Crystal, Theory, Transition-state C–C bond length for the bond being broken [angstrom], "Imaginary frequency of the transition state (magnitude, rigid slab) [cm⁻¹]", Transition-state net Bader charge of the adsorbate [e], ZPE(TS) − ZPE(reactant state) [eV]
CH3C(O)2CC(CH2)O* fragmentation step giving CH3C(O)O* + CH2C(C)O* on an Mo(111) slab, rev-vdW-DF2, 2.03, 373, -2.53, -0.05